Simulation summary

one H2 molecule on free-standing graphene with a divacancy whose 4 rim atoms each carry one H by transition-state theory on rev-vdW-DF2 on r2SCAN+rVV10 geometries (remark: not checked against measurements; rough, by a factor of ten or more; no tunnelling) => log10(k/s⁻¹) for crossing the permeation barrier, per pore, from the gas at 1 bar and 25 °C -36.6, log10(k/s⁻¹) for crossing the permeation barrier, per pore, from the gas at 1 bar and 400 °C -12.3
one F atom on freestanding graphene bearing a divacancy whose 4 pore-rim carbon atoms have been exchanged for O by transition-state theory on r2SCAN+rVV10 (remark: not checked against measurements; the atom probably desorbs more easily than it passes; rough, by a factor of ten or more; no tunnelling) => base-10 logarithm of the through-sheet barrier-crossing rate in s⁻¹ (from the landing position, 25 °C) -61.4, log₁₀ of the TST pre-exponential factor in s⁻¹ for through-sheet crossing from the landing site, 25 °C 12.9, base-10 logarithm of the through-sheet barrier-crossing rate in s⁻¹ (from the landing position, 400 °C) -20.0, log₁₀ of the TST pre-exponential factor in s⁻¹ for through-sheet crossing from the landing site, 400 °C 12.9